Simulation summary

| formula | case | method | remark | solution energy (taking up wurtzite BeO and giving off monoclinic HfO2) [eV per Be] | vacuum-level step change ΔΔE_vac (doped minus undoped, dopant side minus opposite side) [eV] |
|---|---|---|---|---|---|
| a free-standing (-111) film of 6 cation layers cut from monoclinic (P21/c) HfO2 | bare, doped with 1 Be for Hf and 1 O vacancy per 44 Å² cell, dopants in the second cation layer | r2SCAN+rVV10 | not checked against measurements | 2.918 | -0.02 |